Relaxed structures from a DFT study of interstitial Mo in Al7BN8 (Cm)

They can include metastable forms and reference structures, such as a clean host or a free molecule. Learned potentials proposed many of the starting structures, and made any amorphous part.

A periodic cell (Al42B6MoN48, charge -1, atomic moments summing to 0.9 μB), relaxed in r2SCAN with forces of up to 0.32 eV/Å left:
97
Lattice="9.7657 0 0.0055 4.8829 -9.1373 0.0027 -0.0177 0 -10.5579" pbc="T T T"
Al 7.381 -4.632 -9.807
Al 7.381 -1.461 -9.807
Al 2.502 -4.584 -9.713
N 5.501 -4.563 -9.69
N 10.412 -4.591 -9.73
Al 2.503 -1.508 -9.713
N 5.5 -1.527 -9.69
N 10.412 -1.5 -9.73
Al 7.371 -7.681 -9.639
N 5.488 -7.649 -9.645
N 10.372 -7.579 -9.643
Al 12.254 -7.548 -9.637
N 8.076 -4.872 -8.088
N 8.077 -1.221 -8.088
Al 4.944 -7.596 -7.874
Al 9.826 -7.633 -7.872
N 2.978 -4.701 -7.857
Al 4.881 -4.612 -7.925
Al 9.931 -4.648 -7.946
Al 4.881 -1.479 -7.924
N 2.978 -1.391 -7.856
Al 9.932 -1.444 -7.946
N 7.919 -7.823 -7.798
N 12.802 -7.408 -7.795
Mo 7.525 -3.047 -7.253
N 5.373 -3.045 -7.125
N 10.364 -3.046 -7.07
N 5.728 -9.105 -7.026
Al 12.275 -9.053 -6.998
Al 7.392 -6.178 -7.002
N 5.548 -6.082 -7.028
N 10.611 -6.122 -7.024
B 12.228 -6.094 -7.029
Al 2.508 -3.047 -7.018
B 2.462 0.001 -7.035
N 5.548 -0.009 -7.028
N 12.776 -6.072 -5.43
B 7.731 -3.045 -5.43
N 3.01 -0.021 -5.435
Al 5.02 -9.128 -5.285
N 12.91 -9.088 -5.253
Al 4.895 -6.09 -5.31
N 8.027 -6.14 -5.256
Al 9.903 -6.099 -5.283
N 3.126 -3.046 -5.276
Al 5.051 -3.045 -5.305
Al 4.895 -0.002 -5.309
Al 9.822 -3.046 -5.244
N 5.52 -7.586 -4.389
Al 7.396 -7.644 -4.387
N 10.402 -7.642 -4.387
Al 12.278 -7.586 -4.384
N 5.486 -4.613 -4.357
N 10.432 -4.582 -4.391
Al 2.527 -4.539 -4.391
Al 2.526 -1.553 -4.391
N 5.485 -1.478 -4.357
N 10.431 -1.508 -4.391
Al 7.349 -4.778 -4.19
Al 7.349 -1.314 -4.19
N 8.1 -3.047 -4.053
N 12.822 -7.663 -2.559
Al 4.964 -7.621 -2.613
N 7.941 -7.568 -2.561
Al 9.847 -7.608 -2.611
Al 4.96 -4.568 -2.581
Al 9.819 -4.599 -2.626
Al 4.958 -1.523 -2.581
Al 9.819 -1.492 -2.625
N 3.05 -4.425 -2.538
N 3.048 -1.668 -2.539
N 7.918 -4.906 -2.401
N 7.918 -1.187 -2.4
Al 7.448 -3.046 -1.886
N 5.56 -9.129 -1.752
B 2.473 -3.047 -1.775
N 5.59 -3.045 -1.771
N 10.575 -3.045 -1.796
N 10.583 -9.104 -1.745
B 12.256 -9.061 -1.694
B 7.373 -6.169 -1.697
N 5.702 -6.123 -1.748
N 10.444 -6.098 -1.75
Al 12.276 -6.067 -1.726
Al 2.51 -0.026 -1.731
N 12.762 -9.031 -0.162
N 7.88 -6.199 -0.165
N 3.028 -3.047 -0.172
Al 4.893 -9.124 -0.042
Al 9.897 -9.112 -0.008
Al 5.014 -6.117 -0.011
Al 9.777 -6.105 -0.041
N 12.915 -6.083 -0.001
Al 4.936 -3.046 -0.047
N 8.017 -3.046 -0.046
Al 9.9 -3.046 -0.039
N 3.15 -0.009 -0.006

A periodic cell (Al42B6MoN48, charge +1, atomic moments summing to 0.9 μB), relaxed in r2SCAN with forces of up to 0.97 eV/Å left:
97
Lattice="9.7657 0 0.0055 4.8829 -9.1373 0.0027 -0.0177 0 -10.5579" pbc="T T T"
Al 9.903 -9.127 -10.54
Al 5.029 -6.117 -10.528
N 12.926 -6.093 -10.53
Al 4.906 -3.066 -10.541
Al 9.914 -3.056 -10.545
N 8.03 -3.049 -10.508
N 3.162 -0.013 -10.543
Al 7.374 -1.466 -9.825
Al 2.487 -4.605 -9.691
Al 7.398 -4.604 -9.685
N 10.399 -4.605 -9.675
Al 2.545 -1.52 -9.7
N 10.463 -1.513 -9.705
N 5.495 -7.663 -9.608
Al 7.382 -7.69 -9.634
N 10.397 -7.598 -9.617
Al 12.276 -7.57 -9.643
N 5.505 -4.564 -9.599
N 5.51 -1.545 -9.621
N 8.246 -0.906 -8.209
N 8.064 -4.898 -7.955
Al 9.844 -7.646 -7.853
Al 4.783 -4.687 -7.892
Al 9.925 -4.632 -7.894
Al 4.883 -1.501 -7.864
Al 10.105 -1.435 -7.918
N 7.947 -7.876 -7.791
Al 4.938 -7.618 -7.844
N 12.8 -7.351 -7.775
N 2.925 -4.696 -7.813
N 2.971 -1.425 -7.805
B 7.773 -2.028 -7.589
N 5.766 -9.093 -6.968
Al 7.391 -6.325 -6.973
N 5.553 -6.094 -6.983
N 10.595 -6.127 -6.985
B 12.204 -6.081 -6.999
Al 2.481 -3.063 -6.96
N 5.292 -3.112 -6.972
N 10.343 -3.04 -6.991
B 2.484 -0.02 -6.985
N 5.567 -0.029 -6.993
Al 12.267 -8.921 -6.948
Mo 7.175 -3.557 -6.754
N 12.764 -6.091 -5.38
N 3.019 -0.03 -5.382
Al 4.888 -6.106 -5.253
Al 4.905 -0.026 -5.261
N 8.027 -0.012 -5.254
N 8.002 -6.115 -5.239
Al 9.894 -6.114 -5.241
N 3.03 -3.064 -5.205
Al 9.828 -3.055 -5.184
Al 0.143 -0.003 -5.24
Al 4.86 -3.069 -5.129
N 7.97 -3.133 -4.949
N 10.399 -7.661 -4.354
N 5.52 -7.597 -4.347
Al 7.397 -7.63 -4.341
Al 12.278 -7.64 -4.348
Al 2.483 -4.581 -4.325
N 5.5 -4.611 -4.319
N 10.394 -4.595 -4.323
Al 2.49 -1.545 -4.326
N 5.503 -1.53 -4.342
Al 7.393 -1.483 -4.29
N 10.399 -1.525 -4.328
Al 7.384 -4.715 -4.17
Al 4.977 -7.634 -2.572
Al 9.859 -7.623 -2.574
Al 4.98 -1.542 -2.551
Al 9.855 -1.512 -2.557
N 12.829 -7.732 -2.539
N 7.947 -7.518 -2.517
Al 4.962 -4.579 -2.531
Al 9.867 -4.61 -2.544
N 3.057 -4.455 -2.501
N 3.066 -1.67 -2.505
N 7.941 -1.38 -2.475
N 7.953 -4.766 -2.407
B 12.258 -9.111 -1.728
N 5.729 -6.113 -1.718
B 7.373 -6.134 -1.674
N 10.457 -6.124 -1.701
Al 12.293 -6.111 -1.691
B 2.487 -3.063 -1.724
N 5.581 -3.061 -1.698
Al 7.421 -3.064 -1.696
N 10.611 -3.058 -1.74
N 0.691 0 -1.717
Al 2.528 -0.016 -1.701
N 5.727 -0.005 -1.736
N 12.77 -9.077 -0.213
N 7.879 -6.158 -0.125
N 3.037 -3.07 -0.133
Al 9.779 -6.117 0.005
Al 0.023 -0.006 -0.01

A periodic cell (Al42B6MoN48, charge +3, atomic moments summing to 0.9 μB), relaxed in r2SCAN with forces of up to 0.21 eV/Å left:
97
Lattice="9.7657 0 0.0055 4.8829 -9.1373 0.0027 -0.0177 0 -10.5579" pbc="T T T"
Al 9.824 -9.062 -10.463
Al 4.999 -6.097 -10.515
Al 9.774 -6.108 -10.541
N 12.893 -6.041 -10.496
Al 9.888 -3.021 -10.544
N 3.121 -0.018 -10.536
Al 7.428 -4.696 -9.742
Al 2.492 -1.514 -9.67
N 5.558 -1.54 -9.713
N 10.408 -1.487 -9.683
Al 7.343 -7.695 -9.617
N 5.466 -7.641 -9.612
N 10.391 -7.571 -9.588
Al 12.265 -7.528 -9.571
Al 2.434 -4.579 -9.62
N 10.299 -4.58 -9.62
N 5.549 -4.521 -9.598
Mo 7.136 -2.525 -8.578
N 8.174 -1.148 -7.961
Al 4.875 -4.645 -7.852
Al 4.882 -1.436 -7.86
Al 10 -1.44 -7.887
N 7.931 -7.766 -7.794
Al 4.941 -7.605 -7.828
Al 9.836 -7.598 -7.821
N 2.997 -4.669 -7.792
Al 9.865 -4.547 -7.819
N 3.027 -1.421 -7.824
N 12.797 -7.385 -7.745
N 7.903 -4.481 -7.745
N 5.76 -9.088 -6.972
N 10.428 -9.128 -6.978
Al 7.359 -6.184 -6.958
N 5.533 -6.091 -6.972
N 10.578 -6.074 -6.985
B 12.216 -6.066 -6.973
N 5.716 -3.108 -6.98
Al 2.484 -3.036 -6.969
N 10.399 -3.005 -6.997
B 7.341 -9.093 -6.949
Al 12.261 -8.985 -6.929
B 7.221 -3.494 -6.673
N 12.74 -6.084 -5.382
N 2.996 -0.022 -5.395
N 8.018 -6.157 -5.258
Al 4.868 -6.106 -5.253
N 7.85 -3.166 -5.343
Al 9.77 -3.063 -5.268
N 3.13 -3.049 -5.251
Al 4.887 -0.011 -5.258
Al 9.893 -6.109 -5.237
Al 4.977 -3.055 -5.196
Al 0.124 -0.016 -5.236
N 8.007 -0.028 -5.203
Al 7.367 -7.635 -4.358
Al 12.247 -7.632 -4.37
N 10.383 -4.559 -4.351
Al 2.492 -4.538 -4.367
Al 2.483 -1.564 -4.363
N 10.373 -1.569 -4.353
N 10.378 -7.657 -4.329
N 5.486 -7.599 -4.34
Al 7.377 -4.723 -4.327
N 5.502 -4.605 -4.33
Al 7.392 -1.56 -4.322
N 5.513 -1.511 -4.345
Al 4.981 -7.632 -2.566
Al 9.805 -7.585 -2.581
Al 4.961 -4.569 -2.563
Al 9.888 -4.616 -2.578
Al 9.839 -1.588 -2.576
Al 4.962 -1.541 -2.598
N 7.91 -7.568 -2.51
N 12.797 -7.605 -2.53
N 7.971 -4.927 -2.532
N 3.066 -4.4 -2.518
N 7.97 -1.769 -2.529
N 3.064 -1.662 -2.512
Al 7.44 -3.37 -1.824
N 10.679 -9.105 -1.662
B 7.362 -6.213 -1.739
N 5.715 -6.105 -1.71
N 10.454 -6.117 -1.69
Al 12.282 -5.97 -1.664
B 2.471 -3.057 -1.727
N 10.624 -3.084 -1.725
N 5.609 -3.026 -1.672
Al 2.472 -0.051 -1.701
N 0.631 -0.037 -1.735
B 12.163 -8.546 -1.595
Al 7.056 -1.4 -0.575
N 12.769 -8.914 -0.275
N 7.897 -6.194 -0.138
N 2.986 -3.064 -0.113
Al 4.885 -9.128 -0.006
Al 4.836 -3.095 0.001
N 7.979 -3.029 -0.025

A periodic cell (Al42B6MoN48, charge +5, atomic moments summing to 0.9 μB), relaxed in r2SCAN with forces of up to 0.25 eV/Å left:
97
Lattice="9.7657 0 0.0055 4.8829 -9.1373 0.0027 -0.0177 0 -10.5579" pbc="T T T"
N 7.976 -9.102 -10.539
Al 4.975 -6.14 -10.546
Al 9.715 -6.075 -10.529
Al 9.734 -0.01 -10.543
N 8.08 -3.03 -10.397
Al 7.186 -1.414 -9.918
Al 2.587 -4.566 -9.827
Al 2.637 -1.562 -9.839
N 5.397 -4.55 -9.651
Al 7.232 -4.598 -9.678
N 5.393 -1.544 -9.677
N 5.453 -7.672 -9.589
Al 7.331 -7.648 -9.608
N 10.337 -7.566 -9.592
Al 12.218 -7.563 -9.63
N 10.386 -4.543 -9.601
N 10.414 -1.563 -9.584
Mo 8.904 -2.789 -8.42
N 7.915 -1.381 -8.075
N 2.94 -4.571 -7.968
N 3.024 -1.62 -8.002
Al 4.841 -4.609 -7.888
Al 4.914 -1.551 -7.88
Al 9.802 -7.68 -7.832
Al 4.916 -7.553 -7.833
Al 10.817 -4.772 -7.828
Al 1.207 -1.281 -7.817
N 7.909 -7.654 -7.703
N 12.783 -7.518 -7.725
N 7.736 -4.324 -7.748
N 10.451 -3.021 -7.064
N 5.505 -6.043 -6.985
Al 2.688 -3.077 -6.962
N 5.497 -0.069 -6.994
Al 12.204 -9.119 -6.947
N 5.809 -8.922 -6.88
N 10.654 -6.286 -6.886
Al 7.349 -6.021 -6.929
N 5.588 -3.098 -6.944
B 7.282 -8.61 -6.674
B 12.166 -6.522 -6.729
B 7.03 -3.405 -6.692
N 7.867 -9.042 -5.356
N 12.749 -6.182 -5.37
N 7.778 -3.099 -5.407
Al 9.72 -3.074 -5.292
N 7.98 -0.049 -5.261
Al 4.956 -9.123 -5.2
Al 4.884 -6.109 -5.24
N 7.975 -6.076 -5.218
Al 9.834 -6.128 -5.193
N 3.094 -3.053 -5.231
Al 4.945 -3.053 -5.15
Al 4.883 0 -5.243
Al 2.463 -4.576 -4.37
N 10.353 -4.557 -4.399
N 10.342 -1.566 -4.414
Al 2.457 -1.533 -4.37
N 10.365 -7.653 -4.315
Al 12.234 -7.708 -4.298
N 5.478 -7.597 -4.312
Al 7.348 -7.534 -4.259
N 5.472 -4.609 -4.326
Al 7.335 -4.637 -4.268
N 5.467 -1.5 -4.339
Al 7.328 -1.511 -4.333
Al 4.95 -4.579 -2.554
Al 9.834 -4.609 -2.609
N 3.037 -4.462 -2.564
N 3.039 -1.639 -2.56
Al 4.959 -1.521 -2.561
Al 9.824 -1.501 -2.621
N 12.792 -7.762 -2.507
Al 4.94 -7.639 -2.544
Al 9.826 -7.595 -2.542
N 7.912 -7.463 -2.463
N 7.928 -4.704 -2.464
N 7.92 -1.417 -2.506
B 2.491 -3.056 -1.858
N 10.61 -3.05 -1.867
Al 7.365 -9.13 -1.717
N 10.583 -9.124 -1.716
B 12.209 -9.083 -1.734
N 5.705 -6.108 -1.712
B 7.319 -6.119 -1.691
N 10.413 -6.076 -1.678
Al 12.25 -6.109 -1.723
Al 7.415 -3.06 -1.712
N 5.584 -3.05 -1.716
N 0.647 -0.031 -1.697
N 2.979 -3.064 -0.297
N 12.744 -9.073 -0.166
N 7.838 -6.094 -0.061
Al 4.87 -3.067 -0.06
Al 10.112 -3.067 -0.146
Al 9.847 -9.074 0.005
N 12.898 -6.125 0.002

A periodic cell (Al42B6MoN48, charge +3, atomic moments summing to 0.8 μB), relaxed in r2SCAN with forces of up to 0.28 eV/Å left:
97
Lattice="9.7657 0 0.0055 4.8829 -9.1373 0.0027 -0.0177 0 -10.5579" pbc="T T T"
Al 9.938 -3.042 -10.55
Al 5.025 -6.122 -10.534
N 8.034 -3.034 -10.479
Al 2.604 -1.591 -9.878
Al 7.305 -1.439 -9.879
Al 12.262 -7.57 -9.655
Al 2.553 -4.619 -9.734
Al 7.384 -4.623 -9.746
N 10.469 -4.606 -9.727
N 5.462 -1.554 -9.651
N 10.497 -1.498 -9.699
N 5.504 -7.66 -9.609
Al 7.375 -7.678 -9.639
N 10.371 -7.587 -9.613
N 5.509 -4.554 -9.608
N 7.995 -1.151 -8.177
Al 10.082 -4.757 -7.971
N 8.159 -4.75 -8.038
N 2.954 -1.764 -8.024
Al 4.935 -7.571 -7.861
Al 4.89 -4.639 -7.869
Al 4.819 -1.53 -7.902
Al 1.053 -1.392 -7.916
Al 9.838 -7.662 -7.845
N 12.806 -7.442 -7.79
N 2.99 -4.798 -7.821
N 7.924 -7.752 -7.722
Mo 8.382 -2.779 -7.522
Al 12.212 -9.008 -6.997
N 10.63 -6.178 -6.976
B 12.249 -6.15 -6.992
N 5.564 -6.068 -6.983
Al 7.4 -6.079 -6.988
Al 2.561 -3.225 -6.97
N 10.393 -3.063 -6.992
N 5.493 -0.068 -7.008
N 5.803 -8.995 -6.92
N 5.412 -3.072 -6.844
B 7.27 -8.69 -6.721
B 6.759 -3.059 -6.413
N 7.861 -9.064 -5.372
N 12.759 -6.091 -5.401
Al 9.764 -9.132 -5.265
Al 4.882 -6.082 -5.26
N 7.999 -6.063 -5.25
Al 9.876 -6.112 -5.25
N 7.78 -3.045 -5.347
N 7.98 -0.013 -5.289
Al 4.961 -9.109 -5.224
Al 9.853 -3.051 -5.191
N 2.99 -3.046 -5.213
Al 4.805 -3.05 -5.057
N 10.381 -7.645 -4.365
Al 12.257 -7.628 -4.373
N 10.34 -1.518 -4.355
N 5.49 -7.576 -4.345
Al 7.363 -7.533 -4.304
Al 7.346 -4.666 -4.255
Al 2.455 -4.588 -4.338
N 5.482 -4.588 -4.317
N 10.345 -4.571 -4.347
Al 2.445 -1.51 -4.343
N 5.457 -1.495 -4.331
Al 7.326 -1.409 -4.275
N 12.806 -7.746 -2.558
Al 4.95 -7.625 -2.569
Al 9.849 -7.607 -2.586
Al 9.845 -4.596 -2.554
Al 9.845 -1.506 -2.555
N 7.934 -7.479 -2.518
N 7.939 -4.702 -2.479
Al 4.956 -4.579 -2.534
N 3.044 -4.465 -2.549
N 3.041 -1.64 -2.542
Al 4.949 -1.522 -2.537
N 7.935 -1.402 -2.508
B 2.48 -3.092 -1.768
N 10.6 -3.053 -1.761
N 5.556 -9.129 -1.719
Al 7.39 -9.122 -1.719
N 10.603 -9.125 -1.739
B 12.236 -9.077 -1.74
N 5.724 -6.106 -1.722
B 7.352 -6.138 -1.702
N 10.447 -6.109 -1.728
Al 12.281 -6.113 -1.718
Al 7.412 -3.052 -1.701
N 5.579 -3.05 -1.721
N 3.053 -3.121 -0.252
N 12.765 -9.07 -0.218
N 7.882 -6.146 -0.159
N 8.057 -9.13 0
Al 9.907 -9.111 0.006
Al 9.787 -6.112 -0.026
N 12.951 -6.121 -0.005
Al 4.927 -3.078 -0.021
Al 0.023 -0.005 -0.004

A periodic cell (Al42B6MoN48, charge -1, atomic moments summing to 0.8 μB), relaxed in r2SCAN with forces of up to 0.33 eV/Å left:
97
Lattice="9.7657 0 0.0055 4.8829 -9.1373 0.0027 -0.0177 0 -10.5579" pbc="T T T"
Al 4.861 -9.093 -10.532
Al 9.873 -9.111 -10.503
Al 4.85 -3.012 -10.525
N 7.964 -3.012 -10.515
Al 9.855 -3.014 -10.512
N 3.113 0 -10.512
Al 9.798 -6.064 -10.434
N 12.778 -6.059 -10.434
Al 4.872 -6.043 -10.444
N 7.956 -6.022 -10.146
N 5.46 -7.596 -9.606
Al 7.348 -7.649 -9.575
N 10.375 -7.599 -9.578
Al 12.231 -7.575 -9.58
Al 2.455 -4.547 -9.579
N 5.452 -4.497 -9.574
N 10.365 -4.519 -9.573
Al 2.472 -1.498 -9.627
N 5.482 -1.517 -9.608
Al 7.357 -1.497 -9.618
N 10.355 -1.465 -9.62
Al 7.333 -4.433 -9.472
N 7.888 -7.763 -7.755
Al 4.935 -7.572 -7.824
Al 9.803 -7.608 -7.82
Al 4.92 -4.533 -7.8
Al 9.815 -4.503 -7.81
N 7.898 -1.59 -7.789
Al 4.932 -1.476 -7.833
Al 9.808 -1.493 -7.844
N 3.02 -1.398 -7.817
N 12.79 -7.45 -7.749
N 3.014 -4.66 -7.747
N 7.901 -4.341 -7.692
N 5.665 -9.113 -7.01
N 10.403 -9.109 -6.954
Al 12.24 -9.098 -6.95
N 5.536 -6.054 -6.972
Al 7.376 -6.062 -6.993
N 10.565 -6.055 -7.005
B 12.212 -6.053 -6.971
Al 2.478 -3.001 -6.952
N 5.676 -2.995 -6.979
N 10.406 -2.988 -6.962
B 2.447 0.001 -7.007
B 7.327 -2.986 -6.945
N 2.938 -0.024 -5.521
N 12.762 -6.046 -5.385
N 7.829 -2.958 -5.413
N 8.013 -6.062 -5.267
Al 9.732 -2.998 -5.253
Al 4.986 -9.12 -5.25
Al 9.716 -9.075 -5.233
N 12.888 -9.105 -5.236
Al 9.891 -6.05 -5.25
Al 4.882 -6.047 -5.25
N 3.122 -2.996 -5.234
Al 4.99 -2.985 -5.228
Al 7.344 -7.626 -4.507
N 5.47 -7.571 -4.356
N 10.442 -7.57 -4.385
Al 12.29 -7.596 -4.36
Al 2.486 -4.5 -4.377
Al 7.367 -4.527 -4.401
N 10.397 -4.504 -4.392
N 5.475 -4.538 -4.332
Al 2.486 -1.503 -4.327
N 10.361 -1.512 -4.324
N 5.457 -1.436 -4.315
Al 7.343 -1.433 -4.332
N 8.251 -8.432 -3.036
N 8.07 -4.167 -2.741
Al 9.966 -7.628 -2.598
Al 4.831 -4.456 -2.572
Al 9.907 -4.481 -2.61
Al 9.809 -1.473 -2.555
N 12.757 -7.703 -2.497
Al 4.947 -7.567 -2.547
N 2.935 -4.414 -2.52
N 2.991 -1.795 -2.459
Al 4.886 -1.455 -2.544
N 7.91 -1.246 -2.491
B 7.769 -7.247 -2.403
N 5.529 -9.107 -1.696
N 10.625 -9.113 -1.674
B 12.226 -9.076 -1.705
Al 12.282 -6.056 -1.652
N 5.228 -5.985 -1.67
N 10.375 -6.037 -1.669
B 2.423 -3.055 -1.724
N 5.516 -2.978 -1.693
N 10.573 -2.995 -1.691
Al 7.354 -2.831 -1.701
Al 2.469 -0.178 -1.665
Mo 7.347 -5.709 -1.55
N 12.763 -9.093 -0.072
N 2.979 -3.046 -0.076

A periodic cell (Al42B6MoN48, charge +3, atomic moments summing to 0.9 μB), relaxed in r2SCAN with forces of up to 0.16 eV/Å left:
97
Lattice="9.7657 0 0.0055 4.8829 -9.1373 0.0027 -0.0177 0 -10.5579" pbc="T T T"
N 7.98 -9.088 -10.542
Al 4.98 -6.122 -10.538
Al 9.717 -6.063 -10.511
N 12.878 -6.118 -10.549
N 8.014 -3.011 -10.495
Al 9.732 -0.021 -10.537
Al 7.207 -1.416 -9.862
Al 2.577 -4.55 -9.816
Al 2.626 -1.551 -9.825
N 5.409 -4.54 -9.657
N 5.38 -1.536 -9.699
N 5.445 -7.664 -9.595
Al 7.326 -7.64 -9.607
N 10.338 -7.566 -9.593
Al 12.222 -7.572 -9.63
Al 7.262 -4.548 -9.646
N 10.393 -4.534 -9.594
N 10.46 -1.541 -9.628
Mo 8.956 -2.816 -8.437
N 7.844 -1.345 -8.125
N 2.962 -4.574 -7.961
N 3.018 -1.609 -7.988
Al 4.865 -4.603 -7.888
Al 4.93 -1.553 -7.891
Al 9.802 -7.678 -7.83
Al 4.908 -7.573 -7.834
Al 10.812 -4.739 -7.798
Al 1.126 -1.352 -7.805
N 7.905 -7.665 -7.705
N 12.778 -7.517 -7.725
N 7.717 -4.388 -7.732
N 5.491 -6.065 -6.982
N 10.552 -3.066 -6.961
N 5.488 -0.059 -6.991
Al 7.333 -0.028 -6.981
N 5.806 -8.945 -6.887
N 10.653 -6.283 -6.886
Al 7.34 -6.027 -6.93
Al 2.697 -3.072 -6.942
N 5.608 -3.094 -6.95
B 7.28 -8.649 -6.698
B 12.167 -6.517 -6.744
B 7.096 -3.41 -6.734
N 7.864 -9.053 -5.356
N 12.744 -6.18 -5.368
N 7.795 -3.11 -5.382
Al 9.733 -3.078 -5.293
Al 4.882 -0.002 -5.253
N 7.98 -0.041 -5.268
Al 4.955 -9.135 -5.207
Al 4.878 -6.114 -5.246
N 7.976 -6.091 -5.214
Al 9.835 -6.124 -5.193
N 3.13 -3.058 -5.207
Al 4.977 -3.057 -5.167
Al 2.464 -4.573 -4.367
N 10.354 -4.566 -4.372
N 10.347 -1.566 -4.395
Al 2.46 -1.542 -4.369
Al 7.341 -1.514 -4.351
N 10.36 -7.654 -4.315
Al 12.231 -7.71 -4.308
N 5.476 -7.602 -4.316
Al 7.347 -7.543 -4.263
N 5.477 -4.621 -4.331
Al 7.344 -4.638 -4.277
N 5.476 -1.496 -4.346
Al 4.944 -4.577 -2.563
Al 9.829 -4.602 -2.591
N 3.031 -4.468 -2.558
N 3.033 -1.628 -2.557
Al 4.953 -1.517 -2.572
Al 9.82 -1.502 -2.61
N 12.789 -7.748 -2.517
Al 4.935 -7.634 -2.546
Al 9.821 -7.591 -2.541
N 7.909 -7.462 -2.465
N 7.92 -4.704 -2.469
N 7.916 -1.408 -2.53
B 2.482 -3.054 -1.827
N 10.606 -3.05 -1.837
Al 7.36 -9.125 -1.711
N 10.577 -9.12 -1.727
B 12.213 -9.085 -1.733
N 5.7 -6.102 -1.712
B 7.322 -6.1 -1.684
N 10.408 -6.078 -1.668
Al 12.246 -6.106 -1.714
N 5.563 -3.047 -1.748
Al 7.395 -3.046 -1.71
N 0.642 -0.019 -1.701
N 3.002 -3.058 -0.293
N 12.735 -9.072 -0.192
N 7.838 -6.078 -0.055
Al 4.883 -3.058 -0.069
Al 9.999 -3.037 -0.129
Al 9.851 -9.078 0.002
